Computed values

Within r²SCAN with HSE06 band edges, Al_Hf in monoclinic Mg2HfO4 (magnesium hafnium oxide) (C2/m) (remark: further charges may be stable) is found to have an E(0/-) - E_VBM of 1.62 eV and an E_CBM - E(0/-) of 3.86 eV.